Computed values

- TaCoNiGa [F-43m]: RPA@r²SCAN E_f -0.30 eV atom⁻¹
- monoclinic CdSiO3, +2% strain along the [010] axis, no transverse cell relaxation: DFT (PBEsol) lowest Γ-point phonon frequency excluding acoustic modes (imaginary reported as negative) 30.77 cm-1, one-third of the trace of the high-frequency dielectric tensor 3.423, direction-averaged n(0) 1.850 [measured: unstrained CdSiO3 (orthorhombic): refractive index = 1.739 (at 589 nm, single value)]
- Ba2CaMgCd2Sb2As2 [Cm]: HSE06 hybrid DFT calculated lowest direct bandgap 1.160 eV
- Cs2CoH4 [I4/mmm]: HSE06 hybrid DFT net magnetization 0.14 μ_B/atom